Computed values

With rev-vdW-DF2, we obtain for SiBrN(CH3)2(ads) on the mixed Si–Ti termination of C54-TiSi2(131) (unit cell edges a < b < c) (remark: a pose with a barely broken bond is lower; some starts fell apart, so it may be short-lived) a Si-Br bond length within the adsorbate of 2.53 Å.